According to r2SCAN, Hg$_4$STe$_3$ (R3m) has a mean atomic volume of 33 Å^3/atom.
At the PBEsol level, HgCd$_3$S$_3$Se (R3m) shows an incompressibility of 58 GPa.
At the r2SCAN level, TiPTe (Immm) (remark: without LO-TO splitting) shows a highest optical phonon frequency at Γ of 320 cm^-1.
According to LDA, ScRhPdCd (F-43m) (remark: without LO-TO splitting) has a highest optical phonon frequency at Γ of 219 cm^-1.
According to PBEsol, MgCrO$_4$ (Cmcm) has an enthalpy of formation of -2.2 eV atom⁻¹. In experiments on MgCrO4 (phase not stated), the formation enthalpy is -1342.8 kJ/mol (298 K).
At the r2SCAN level, CuAl4 (R-3m) shows a density of states within about 0.2 eV of the Fermi energy of 0.348 states/eV per atom.
At the PBEsol level, SrPbHf$_2$O$_6$ (Imm2) shows a lowest ω$_{opt}$(Γ) (< 0 if imaginary) of 38.79 cm^-1, a direction-averaged optical dielectric constant of 5.419 and a static refractive index n(0) averaged over directions of 2.328.
According to LAK, Cu3Au-type PdCu$_3$ has an enthalpy of formation of -0.1 eV atom⁻¹.
At the PBEsol level, B$_2$CSe (I-42d) (at a pressure of 5 GPa) (remark: doubtful) shows a direction-averaged optical dielectric constant of 8.813 and a static refractive index n(0) averaged over directions of 2.969.
According to r2SCAN, SrCuAgGeS$_3$Se (P1) (at a pressure of 4 GPa) (remark: without LO-TO splitting) has a highest optical phonon frequency at Γ of 412 cm^-1.
At the r2SCAN level, V2Nb5 (R-3m) shows a density of states within about 0.2 eV of the Fermi energy of 1.413 states/eV per atom.
According to PET-OMat-S (machine-learned potential), MgSn$_3$Se$_4$ (Cmmm) has an enthalpy of formation of -0.6 eV atom⁻¹.